Crystal  Theory  Remark  Result
bilayer of LuBiTe3  r2SCAN+rVV10  -  normal stiffness 36.2 GPa/nm; interlayer shear stiffness 12.1 GPa/nm; vdW gap between facing atomic planes 3.261 Å
yttrium oxyfluoride (0001) deposited on niobium(100)  r2SCAN+rVV10  this method missed its lab check  bulk static ε_zz of the film material (z along the film normal) 11.3; electronic contribution to the film material's bulk dielectric constant along the normal 3.11